Crystal	Space group	System	Method	Remark	Specific surface energy [J/m²]
cubic TaV2Ru	#216	(110)-oriented surface, 4.3 Å thick film	TM	doubtful: it includes the strain energy of another functional's geometry	3.05
tetragonal CaRu2GeAs	#107	(100)-oriented surface, 8.4 Å thick film	DFT (LDA)	doubtful: it includes the strain energy of another functional's geometry	1.92
orthorhombic CaPb4S5	#71	(001)-oriented surface, 10.4 Å thick film	PET-OMat-S (machine-learned potential)	-	0.52
Nb6WPd	I4/mmm	(100) surface, 11.4 Å film	MACE-MPA-0 (machine-learned potential)	-	2.10